First-principles data

| Compound | Space group | Case | Functional | Remark | Result |
|---|---|---|---|---|---|
| InAu₃Sb | No. 59 | - | PET-OMAD-S (machine-learned potential) | - | volume 20.6 Å³ per atom |
| Mn₂Ga₂Se₅ | - | 2D sheet | BEEF-vdW | not the ground state; doubtful | spin polarisation near the Fermi level 13.86 % |
| ScHf₂P | No. 63 | - | r2SCAN | - | density of states within about 0.4 eV of the Fermi level 0.751 states/eV per atom |
| ordered CuAsSe₀.₅S₀.₅ | No. 14 | 2 + 2 superlattice | MACE-MPA-0 (machine-learned potential) | - | volume 21.1 Å³ per atom |